Computed values

Within HSE06 on r²SCAN geometries, Zn2SnO4 (P4122) with Ge at 1.5×10²¹ cm⁻³ on 6.25% of Zn sites (charge-neutral periodic doping, site bonded to 4 oxygen atoms, cell fixed to the undoped r2SCAN lattice, dopant site symmetry 2, no spin-orbit interaction) (remark: not checked against measurements; another form is close in energy, and other methods may prefer it) is found to have a computed centre of gravity of the impurity band in the band gap above the top of the valence band of 2.30 eV, a computed bottom of the impurity band in the band gap, measured from the valence band maximum of 1.87 eV, a computed energy above the VBM of the top of the impurity band in the bandgap of 2.37 eV, a degree of filling of the impurity band in the forbidden gap of 100 %, a dopant (Ge) contribution to the in-gap defect band of 31 % and a degree of localisation of the in-gap impurity band on the atoms neighbouring Ge of 46 %.

the MoSi2(110) surface step CH3O(a) → CH3(a) + O(a) (tetragonal phase, Mo/Si-terminated) was studied in harmonic transition-state theory on optB88-vdW//rev-vdW-DF2 (remark: the same calculation in rev-vdW-DF2 missed its lab check on barriers), where its log10(k_f/s⁻¹) at 200 °C equals 0.0, its log10(k_f/s⁻¹) at 300 °C equals 2.2, its log10(k_f/s⁻¹) at 400 °C equals 3.8 and its base-10 logarithm of the per-site reverse rate constant in s⁻¹ at 300 °C and unit coverages equals -4.1.

Vanadium at the In position in ZnInGaO4 (R3m) (ordered structure, charge state +1, 1 unpaired electron) was studied in PBEsol (remark: sensitive to a small gap between the defect's levels), where its k_stretch(V–O) for the nearest O equals 7.0 eV/Å², its k_stretch(V–O) for the 2nd–3rd closest O atoms to V equals 2.6 eV/Å², its bond-stretching force constant k between V and its 4th closest O atom equals 0.1 eV/Å², its bond-stretching force constant k between V and its 5th closest O atom equals 1.4 eV/Å² and its bond-stretching force constant k between V and its 6th closest O atom equals 0.9 eV/Å².

Within optB86b-vdW, an antiparallel bilayer of WGe2N4 in AbBcBbA CbBaBbC stacking (stacking written from the bottom layer up, anion sites capitalized) (remark: not checked against measurements) is found to have an energy relative to the AbBcBbA BaAcAaB stacking of 40.61 meV per unit cell, a distance from the top atomic plane of the lower layer to the bottom atomic plane of the upper layer of 2.985 Å, an interlayer shear phonon frequency with the layers treated as rigid of 8.8 cm-1 and a rigid-layer breathing mode frequency of 22.4 cm-1.